Calculated properties

GGA-PBE gives a 2D sheet of BP (boron phosphide) an ionization energy of 5.1 eV.